DFT results

| formula | space group | case | functional | d(Ti–Ti) (most elongated Ti–Ti bond, tensile strain ε = 0%) [Å] | d(Ti–Ti) (most elongated Ti–Ti bond, tensile strain ε = 1%) [Å] | d(Ti–Ti) (most elongated Ti–Ti bond, tensile strain ε = 2.5%) [Å] | d(Ti–Ti) (most elongated Ti–Ti bond, tensile strain ε = 5%) [Å] |
|---|---|---|---|---|---|---|---|
| Ti-Al compound TiAl | P4/mmm | L1_0, uniaxial tensile stress along [110] with the remaining stress components relaxed to zero | r2SCAN meta-GGA | 2.811 | 2.839 | 2.881 | 2.951 |